Calculated properties

3C-SiC, -2% isotropic strain within the (001) plane / MS2 / theoretical direct gap Eg,dir 4.874 eV [experimental value: unstrained SiC (cubic, F-43m): smallest direct gap 6.0 eV (300 K)]
ilmenite NaSbO3 [R-3] / DFT-PBE / theoretical direct gap Eg,dir 2.806 eV [experimental value: band gap 3.6 eV (ilmenite)]
YSc2N3 [I4/mmm] / HSEsol / theoretical direct gap Eg,dir 1.253 eV
tetragonal NbN [I41md, tetragonal] / DFT-PBEsol / theoretical direct gap Eg,dir 0.637 eV
LiH [Fm-3m], +1% uniaxial strain along [111] / TASK / theoretical direct gap Eg,dir 5.367 eV
Ba3HfTi2O9 [Amm2], +2% uniaxial strain along [001] / rSCAN / theoretical direct gap Eg,dir 3.112 eV
trigonal In2SSe2 [P-3m1, trigonal], -2% isotropic strain within the (0001) plane / DFT-HSE06 / theoretical direct gap Eg,dir 1.235 eV
tetragonal Ba3In2O6 [I4/mmm, tetragonal] / DFT-HSE06 / theoretical direct gap Eg,dir 2.851 eV
hexagonal GaAlCO [P63mc, hexagonal] / DFT-HSE06 / theoretical direct gap Eg,dir 1.829 eV
orthorhombic ordered Ga0.2Al0.8P [Imm2, orthorhombic], +1% strain along the [010] axis, no transverse cell relaxation / LAK / theoretical direct gap Eg,dir 2.351 eV
tetragonal HfGeO4 [I41/a, tetragonal] / DFT-PBEsol / theoretical direct gap Eg,dir 3.988 eV
PI3 [R-3], -1.5% uniaxial strain along [1-100] / DFT-HSE06 / theoretical direct gap Eg,dir 2.885 eV